{"compound": "Mg3Na2I8", "space_group": "R-3m", "method": "HSE", "computed least direct gap [eV]": 4.22}